First-principles data

[PBE] C15 TiCo2, palladium-for-cobalt substitution (Pd_Co), 1 of 16 replaced (remark: doubtful: it includes the strain energy of another functional's geometry): substitution energy = 0.39 eV